Compound & Space group & Theory & V/N [Å³/atom] \\
\hline
trigonal HfN3Nb2 & P-3m1 & DFT (r2SCAN) & 11 \\
A15 Mo3Al & Pm-3n & EAM (force field) & 16 \\